At the r2SCAN+rVV10 level, the reaction O-InEt2* + H2O → O-InEt(OH)* + C2H6 (co-reactant's ligand exchange; following O-H* + InEt3 → O-InEt2* + C2H6; the grafted In is bonded to one O and one OH of the surface) on hydroxylated wurtzite ZnO(0001) with 5.6 bridging OH/nm² (slab model with a 1.08 nm² lateral cell) (remark: the polar slab has an unscreened field) shows a ΔZPE_ads before reaction of 0.14 eV and a zero-point energy correction to the reaction energy from the separated reactants to the separated products of 0.10 eV. At the PBEsol ΔSCF on r2SCAN+rVV10 geometries level, an O atom (bonded to C, and to Ga of the surface; accepting an H bond from O) of intact adsorbed hexafluoroacetylacetone (enol) on bare In₀.₅Ga₀.₅As(110) surface (adsorption density 0.69 nm⁻²) (remark: its lab check passed, but had no case like this; the alloy is an ordered stand-in) shows an O 1s binding energy (referenced to the vacuum level of the adsorbate-free surface, calibrated to one measured line) of 536.34 eV. According to r2SCAN meta-GGA, an O atom (bonded to 1 In, 1 Ga and 1 Zn; 3.35 Å from the defect) at interstitial H (charge -1; as a hydroxyl; nearest metals Ga at 2.4 Å, Zn at 2.6 Å, In at 3.0 Å, Ga at 3.1 Å and Ga at 3.5 Å) in amorphous 1:2:1 indium-gallium-zinc oxide (remark: such values missed their lab check; a learned potential made the glass; it may ionize in a larger cell; metals trap two of the electrons, and in HSE06 such forms are almost never as stable as charge +1) has a ¹⁷O quadrupolar coupling constant C_Q of 3.71 MHz and an electric field gradient asymmetry parameter of 0.30. At the ωB97M-V/SMD//B3LYP-D4 level, TS1 for Sn–O cleavage by H₃PO₄ in the SnO₂ cluster model Sn(OH)₃-OSn(OH)₃ in aqueous solution (2 further explicit waters, etchant at 1 mol/L, a path on which the metal first binds the new group; at this point: Sn-O forms and H transfer) shows a Wiberg bond order between the central Sn and the leaving O of 0.47, a net atomic charge of the tin centre from intrinsic atomic orbitals of 2.01 e and a leaving O atom charge (IAO) of -0.84 e. According to LAK on r2SCAN geometries, a Zn atom (bonded to 5 O at 1.94 to 2.43 Å) in amorphous Ga-Zn-O with Ga:Zn = 5:1 (quenched sample no. 5, free of defects) (remark: such values missed their lab check; a learned potential made the glass) has a ⁶⁷Zn NMR quadrupolar coupling parameter C_Q of 21.3 MHz. According to transition-state theory on RPBE//r2SCAN+rVV10, the etch step (*Ge)GeH(OH)2 + HF(g) → *GeH + GeHF(OH)2(g) (HF breaking the last Ge-Ge back bond) on H-Ge(111) surface with each top Ge atom singly terminated (simulation box with 1.25 nm² in-plane area) (remark: r2SCAN+rVV10 missed its lab check on barriers) has a common logarithm of the rate in s⁻¹ per empty site for crossing the barrier from the gas at 1 Torr and 25 °C of -23.1, a common logarithm of the rate in s⁻¹ per empty site for crossing the barrier from the gas at 1 Torr and 250 °C of -12.1, a common logarithm of the rate in s⁻¹ per empty site for crossing the barrier from the gas at 1 Torr and 600 °C of -6.1, a log10 of the rate constant in s⁻¹ for passage from the adsorbed state through the TS at 25 °C of -16.1 and a log10 of the rate constant in s⁻¹ for passage from the adsorbed state through the TS at 250 °C of -3.7. According to r2SCAN + transition-state theory, hydrogen interstitial defect in a-In-Ga-O, In/Ga = 2/1 (sample #4, 180 atoms) (remark: a learned potential made the glass; the activation energy is too high, to judge by measurements) has a log10 of the diffusion pre-exponential factor D0 in cm²/s, charge state +1, 100 to 400 °C of -2.4. At the transition-state theory with Eckart tunneling on PW6B95-D3(BJ)//ωB97X-D3(BJ) level, the gas-phase protolysis Sc(Me-amd)Cp2 + HCl → ScCp2Cl + HMe-amd (HMe-amd: N,N'-dimethylacetamidine, Me-amd: N,N'-dimethylacetamidinate) (remark: the same calculation in ωB97M-V missed its lab check on rates; overstated, as the saddle lies below the reactants) shows a log₁₀[k∞(100 °C)/(cm³ molec⁻¹ s⁻¹)] of -13.9, a log₁₀[k∞(200 °C)/(cm³ molec⁻¹ s⁻¹)] of -14.1, a log₁₀[k∞(300 °C)/(cm³ molec⁻¹ s⁻¹)] of -14.3 and a log₁₀[k∞(400 °C)/(cm³ molec⁻¹ s⁻¹)] of -14.3. According to PBEsol ΔSCF on r2SCAN+rVV10 geometries, an O atom (in a molecule with no bond to the surface; bonded to C; one of 3 alike) of intact adsorbed tricarbonyl(1,3-cyclohexadiene)ruthenium on amorphous Al2O3 with 7.2 OH per nm² (coverage 0.90 per nm²) (remark: not checked against measurements; one small patch, and a learned potential made the glass; the surface is metastable, as it has a lower form) has a core-level O 1s binding-energy shift (relative to O bonded to C in gaseous Ru(chd)(CO)3) of -0.32 eV. At the TASK on r2SCAN geometries level, Zn₂SnO₄ (P₄₁₂₂) with Cl/(Cl+O) = 1.56% (7.7×10²⁰ cm⁻³) (periodic array of neutral dopants, site beside 3 Zn and 1 Sn, at the undoped r2SCAN lattice, no spin-orbit coupling) (remark: the same calculation in HSE06 missed its lab check) shows an EF − EV of 3.766 eV, an energy upshift ΔE of the fundamental absorption edge of 0.865 eV, a m*e,opt of 0.420 m₀ and an intraband plasma frequency of 1.59 eV. At the r2SCAN+rVV10//rev-vdW-DF2 level, Ni(tmeda)Cl2 adsorbed on Al-terminated NiAl(100) (tmeda: tetramethylethylenediamine) (remark: the same calculation in rev-vdW-DF2 missed its lab check on binding energies; may be bound too weakly, as this method favours another spin; some starts fell apart, so it may be short-lived) shows a ΔG of adsorption at 200 °C and a pressure of 10 Pa, harmonic adsorbate model of -3.48 eV, a ΔG of adsorption at 300 °C and a pressure of 10 Pa, harmonic adsorbate model of -3.20 eV and a ΔG of adsorption at 400 °C and a pressure of 10 Pa, harmonic adsorbate model of -2.93 eV. According to r2SCAN meta-GGA, a Si dangling bond (backed by three C) with N in place of the Si near the interface of SiO2 on the polar faces of 4H-SiC (model 2) (in the 4H-SiC, 0.8 Å away from interface 1 with SiO₂, Si face (0001)) (remark: one site in one model; the same calculation in HSE06 missed its lab check) has a (+1/0) charge transition level above the VBM of 4H-SiC of 0.46 eV.